First-principles data

| Compound | Case | Functional | Remark | Energy change of the surface reaction, each species adsorbed on its own [eV] |
|---|---|---|---|---|
| reaction Mo(PhEt)* → Mo(cyclo[C(CHCH3)CHCHCHCHCH])* + H* on Mo(111) | PhEt: ethylbenzene | optB88-vdW//rev-vdW-DF2 | this method puts whole depositions too far uphill | -0.24 |
| *CH3NC(CH2)O + *O → *CH3NC(CH)O + *OH on Ru(10-11) | - | r²SCAN+rVV10//rev-vdW-DF2 | not checked against measurements | 0.45 |